DFT results

When the In$_\text{Hf}$-Lu$_\text{Hf}$ complex in monoclinic HfO$_{2}$ (net spin moment: 1 μB for charge -1, 0 μB for charge -2, metastable defect configuration for charge -1) is calculated with DD-r2SCAN (remark: one charge is never the lowest (negative U); the pair isn't bound at some charges; such values missed their lab check), the E$_{em}$^vert (e⁻ capture, initial q = -1) is 4.03 eV.